Task: estimate the DFT-HSE06 result for Be1 Cu3 Te4 in P-43m, no. 215.
Answer: average volume per atom 24.4 A^3/atom

Task: estimate the DFT-PBEsol result for Br2 I2 Na2 Zn1 in P1, no. 1.
Answer: B0 7 GPa